formula & space group & system & functional & remark & net magnetic moment [μB/atom] & observed \\
\hline
intermetallic FeCo$_6$Ni$_2$ & Immm & (001)-oriented surface, 10.5 Å film & r2SCAN meta-GGA & - & 1.75 & - \\
Sc6MnZnN2 & R32 & - & DFT (PBEsol) & - & 0.35 & - \\
EuCl2 & Pnma & (010) surface, 8.8 Å film & vdW-DF2 & - & 2.33 & - \\
intermetallic Zr$_2$VCu$_3$ & R$\bar{3}$m & - & WC & - & 0.17 & - \\
V$_2$WNbS$_5$Te$_3$ & Pm & - & r2SCAN meta-GGA & - & 0.23 & - \\
MgLa2FeSeS5 & P1 & - & DFT (PBEsol) & - & 0.16 & - \\
Mn2Ga2Ge & P-3m1 & - & DFT (PBEsol) & - & 0.75 & - \\
CaCo2Sb2 & I4/mmm & - & r2SCAN meta-GGA & - & 0.36 & - \\
intermetallic Fe$_7$Co$_2$ & P$\bar{3}$m1 & (0001)-oriented surface, 21.8 Å film & vdW-DF2 & - & 2.39 & - \\
zirconium iron silicide (ZrFe$_4$Si$_2$) & P4$_2$/mnm & (100)-oriented surface, 6.8 Å film & HSE06 hybrid DFT & - & 1.55 & - \\
FePt2Ni & - & (100) film, about 9 Å thick, with Mn for the outermost Fe & HSE06 hybrid DFT & - & 1.37 & - \\
manganese cobalt gallium carbide (Mn$_2$Co$_4$Ga$_2$C) & - & (101)-cut slab, about 8 Å thick (on the ordered crystal's own axes), with Fe for the outermost Co & HSE06 hybrid DFT & - & 1.78 & - \\
intermetallic FeCoNi$_3$ & Cmcm & (001)-oriented surface, 13.9 Å film & DFT-LDA & - & 1.26 & - \\
intermetallic Co$_5$Pd & P$\bar{3}$m1 & (10$\bar{1}$0)-oriented surface, 13.1 Å film & DFT (PBEsol) & - & 1.46 & - \\
tetragonal B2Co2Pr & I4/mmm & - & MGGAC & - & 0.42 & saturation moment per atom = 0.334 μB \\
intermetallic Fe$_4$CoAl & - & (110)-cut slab, about 8 Å thick & DFT (PBEsol) & - & 1.80 & - \\
cesium lithium iron chloride (Cs$_2$LiFeCl$_6$) & Fm$\bar{3}$m & (110)-oriented surface, 10.6 Å film & r2SCAN meta-GGA & not the ground state & 0.50 & - \\
lanthanum yttrium iridium oxide (La$_2$YIrO$_7$) & Ama2 & - & HSE06 hybrid DFT & - & 0.18 & - \\
intermetallic CrCo$_4$ & I4/m & (001)-oriented surface, 6.9 Å film & DFT (PBEsol) & doubtful & 0.68 & - \\
InNiO3 & R3c & (11-20) surface, 5.2 Å film & DFT (PBEsol) & - & 0.20 & - \\
intermetallic MgCo$_3$Al$_2$ & - & (110)-cut slab, about 8 Å thick, with In for the outermost Al & HSE06 hybrid DFT & - & 0.76 & - \\
intermetallic CoNi$_5$In$_2$ & I4/mmm & - & r2SCAN meta-GGA & - & 0.37 & - \\
CoI$_2$O$_6$ & P2$_1$ & (001)-oriented surface, 9.3 Å film & r2SCAN+rVV10 & - & 0.33 & - \\
intermetallic CoPt$_3$ & Pmmm & (110)-oriented surface, 8.8 Å film & DFT-LDA & - & 0.70 & - \\
intermetallic FeRh$_2$Al$_8$ & - & (001)-cut slab, about 11 Å thick (on the ordered crystal's own axes), with In for the outermost Al & r2SCAN meta-GGA & doubtful & 0.09 & - \\
Mn2Co3Ge & P-3m1 & (10-10) surface, 6.9 Å film & DFT (PBEsol) & - & 1.47 & - \\
dysprosium manganese germanide (DyMn$_2$Ge$_2$) & I4/mmm & - & DFT (PBEsol) & - & 1.72 & - \\
yttrium iron germanide (YFeGe$_2$) & R$\bar{3}$m & - & v2-sregTM & not the ground state & 0.32 & - \\
MnFe7 & I4/mmm & (100) surface, 3.9 Å film & HSE06 hybrid DFT & - & 3.06 & - \\
europium oxyfluoride & R$\bar{3}$m & (0001)-oriented surface, 6.4 Å film & WC & - & 2.00 & - \\
lithium vanadium fluoride (LiVF$_4$) & Cmmm & - & HSE06 hybrid DFT & - & 0.33 & - \\
chromium diarsenide & Cmc2$_1$ & (110)-oriented surface, 8.8 Å film & HSE06 hybrid DFT & - & 0.83 & - \\